Simulation summary

CoBr3 (cobalt(III) bromide) in No. 12
functional: rVV10
remark: without LO-TO splitting
highest zone-center phonon: 276 cm⁻¹